r²SCAN gives interstitial H in a non-crystalline In-Ga-Zn mixed oxide (In:Ga:Zn = 1:3:6 by moles of metal) (charge +1, as a hydroxyl whose O is bonded to Ga at 1.86 Å, Zn at 1.97 Å, with the next O 1.53 Å from H) (remark: a learned potential made the glass; this method's wavenumbers just missed their lab check) an O-H stretching frequency in the harmonic approximation of 2678 cm⁻¹, a R_O-H of 1.018 Å and a Bader charge on H of 0.62 e.

PBE0-D3(BJ)//ωB97X-D3(BJ) predicts that the gas-phase reaction Hf(N(CH3)2)3Cp + C6H5OH → Hf(OC6H5)(N(CH3)2)3 + CpH (second reactant: a molecular model of a phenolic hydroxyl; surface modeled: an oxidised carbon mask, or a resist) (remark: not checked against measurements) has a molar reaction enthalpy Δ$_r$H at T = 298 K of 1.9 kJ/mol.

optB88-vdW//rev-vdW-DF2 gives the elementary step MoO(NH$_2$)Cl* → MoO(HCl)(NH)* on β-Mo$_2$N(001) with Mo/N termination (remark: this method puts whole depositions too far uphill) a ΔE$_{rxn}$ (species adsorbed separately) of 1.86 eV.

RPBE//rev-vdW-DF2 gives BF* on Mo(110) (remark: the same calculation in rev-vdW-DF2 missed its lab check) a formation energy taking BH$_3$(g), HF(g) and H$_2$(g) as reference states of -2.25 eV.

r²SCAN on r²SCAN+rVV10 geometries gives La_Hf–V_O complex at the 180° (110) domain wall in orthorhombic Pca2_1 Hf$_{0.5}$Zr$_{0.5}$O$_2$ (with the tetragonal pattern reversed and the polar layers in register, cations ordered in planes that alternate along c, charge +1, defect at (0, 0, 0) and (0.25, -0.25, 0.25) of the non-polar parent's cell, 3-fold O site, one defect per 74 Å² of wall) (remark: not checked against measurements; the defect changes its form as the wall passes; uncorrected for its images' field, which can attract the wall) an absolute value of the defect energy difference between the two domains of 0.001 eV.

r²SCAN predicts that SnO$_2$ (P42/mnm) doped on the Sn site at an atomic ratio W/(W + Sn) = 3.12% (8.6×10²⁰ cm⁻³) (periodic array of neutral dopants, at the undoped r2SCAN lattice, no spin-orbit coupling) (remark: not checked against measurements) has a magnetic moment per dopant atom of 0.99 μB, a local magnetic moment of W of 0.77 μB and a magnetic moment on the nearest neighbors of W of -0.04 μB.

HSE06 (relaxed in HSE06) predicts that the N-for-O substitution in amorphous In-Zn oxide with 2 In to every 1 Zn (at an O site originally bonded to Zn at 1.90 Å, In at 2.05 Å, In at 2.08 Å, Fermi level at the conduction band minimum, against ½N2 and ½O2) (remark: a learned potential made the glass; not checked against measurements, and a related check on crystals missed; one site in one model) has an E$_f$ (q = +1) of 4.64 eV and an E$_f$ (q = 0) of 4.39 eV.

optB88-vdW//rev-vdW-DF2 predicts that the reaction Ru(C2H5)Cp(CO)2* → Ru(CH3CH)Cp(CO)2* + H* on Ru(0001) precovered with 5.0 O per nm² (1.59 nm² cell) (remark: the same calculation in rev-vdW-DF2 missed its lab check on clean surfaces' barriers) has an E$_{TS}$ − E$_{IS}$, with the adsorbed reactant as initial state of 0.58 eV, an energy of the activated complex relative to the reactant in the gas phase of -1.52 eV and a TS energy shift, covered minus clean surface, gas-referenced of 0.77 eV.